DFT results

At the r2SCAN+rVV10 level, Ga4GeSb2Te (I-42m) shows an elongation of the equilibrium morphology of 1.05, a Wulff shape flatness of 1, a fraction of the Wulff shape covered by the predominant {hkl} family of 47 %, an average surface energy of the equilibrium crystal shape of 0.73 J m-2, a formation energy of a 5 nm nanoparticle of -0.052 eV/atom and an equilibrium crystal shape (ECS) sphericity Ψ of 0.94.

According to r2SCAN, ordered Mg0.5Cd0.5GeAs2 (I-4) has an elongation of the equilibrium morphology of 1, a Wulff shape flatness of 1.04, a fraction of the Wulff shape covered by the predominant {hkl} family of 39 %, an average surface energy of the equilibrium crystal shape of 0.66 J m-2, a formation energy of a 5 nm nanoparticle of -0.126 eV/atom and an equilibrium crystal shape (ECS) sphericity Ψ of 0.95.

According to r2SCAN+rVV10, La4As3S (Cmmm) has an elongation of the equilibrium morphology of 1.02, a Wulff shape flatness of 1.003, an average surface energy of the equilibrium crystal shape of 0.78 J m-2, a formation energy of a 5 nm nanoparticle of -1.816 eV/atom and an equilibrium crystal shape (ECS) sphericity Ψ of 0.81.

According to r2SCAN, Y2SiSe (I41/amd) has an elongation of the equilibrium morphology of 1.01, a Wulff shape flatness of 1, an average surface energy of the equilibrium crystal shape of 0.76 J m-2, a formation energy of a 5 nm nanoparticle of -1.357 eV/atom, an equilibrium crystal shape (ECS) sphericity Ψ of 0.83 and a proportion of the equilibrium crystal habit covered by {001} faces of 30.3 %.